Q: What does r2SCAN give for carbon substituted for silicon at the (110) twin boundary in MnP-structured NiSi (1.47 at/nm² of solute)?
A: The shortest C-Ni contact is 1.87 Å, the shortest C-Si contact is 1.91 Å, the Bader charge on the carbon solute is -1.58 e and the normal expansion relative to the clean grain boundary is -0.03 Å.

Task: estimate the r2SCAN result for low-density a-InGaZnO₄ (5.53 g/cm³) with interstitial H (charge state +1, OH group bound to Ga (1.91 Å) and In (2.08 Å) through O, H···O distance to the next O 1.68 Å) (remark: a learned potential made the glass; this method's wavenumbers just missed their lab check).
Answer: harmonic ν(O-H) 3203 cm-1, O-H bond length 0.989 Å and Bader charge on H 0.63 e